* SnGe3Te4 (R3m), Hg substituting for Ge, 1 in 12: SG4 (remark: doubtful: it includes the strain energy of another functional's geometry) substitutional energy 0.23 eV
* FeCuSb (R-3m), substitutional Pd impurity at the Cu site (Pd(Cu)) (6-fold site), 1 in every 8 substituted: HSE06 (remark: doubtful: it includes the strain energy of another functional's geometry) substitutional energy -0.78 eV
* ZnBi2O4 (C2/m), Pb substituting for Bi, 1 in 8: PBEsol (remark: doubtful: the cell's symmetry or starting geometry may have kept it from a lower structure) substitutional energy 1.29 eV
* GaIr3La2 (R-3m), substitutional Pd impurity at the Ir site (Pd(Ir)), 1 in every 12 substituted: HSE06 substitutional energy -0.26 eV
* Nb3Mo3CN5 (P3m1), P substituting for C, 1 in 4: r2SCAN+D3(BJ)-ATM+SOC (remark: doubtful: it includes the strain energy of another functional's geometry) substitutional energy 2.30 eV
* Cr3Si (Pm-3n), Nb substituting for Cr, 1 in 24: PBEsol substitutional energy 0.58 eV
* NiAs-type NbS (P63/mmc), N substituting for S, 1 in 18: PET-MAD-S 1.6 (machine-learned potential) substitutional energy 0.66 eV
* tetragonal TiZn2O4, substitutional Hf impurity at the Ti site (Hf(Ti)), 1 in every 4 substituted: PBEsol substitutional energy -0.70 eV
* Ti4Al (C2/c), Sn substituting for Al, 1 in 6: HSE06 (remark: doubtful: it includes the strain energy of another functional's geometry) substitutional energy -0.26 eV
* benitoite-type BaSi4O9, substitutional In impurity at the Si site (In(Si)) (6-fold site), 1 in every 8 substituted: r²SCAN substitutional energy 5.74 eV
* PtCoIr (I4mm), substitutional Mn impurity at the Ir site (Mn(Ir)), 1 in every 18 substituted: PBEsol substitutional energy -0.47 eV
* Nb3B2 (P4/mbm), substitutional Ga impurity at the Nb site (Ga(Nb)) (12-fold site), 1 in every 18 substituted: MACE-MPA-0 (machine-learned potential) substitutional energy 0.73 eV
* ZrHf3C2N2 (R3m), substitutional Si impurity at the C site (Si(C)) (next to 3 Hf and 3 Zr), 1 in every 8 substituted: PBEsol substitutional energy 3.78 eV
* SnIrZr (P-62c), substitutional Ga impurity at the Sn site (Ga(Sn)), 1 in every 12 substituted: rev-vdW-DF2 (remark: doubtful: it includes the strain energy of another functional's geometry) substitutional energy -0.70 eV
* Ta4W3Ir (Pmmm), Ti substituting for Ta (next to 2 Ir and 6 W), 1 in 16: r2SCAN+SOC (remark: doubtful: it includes the strain energy of another functional's geometry) substitutional energy -0.03 eV
* K2RbCs3Sb2 (P3m1), substitutional Ba impurity at the K site (Ba(K)) (site 1 of 2), 1 in every 8 substituted: PBEsol substitutional energy -0.37 eV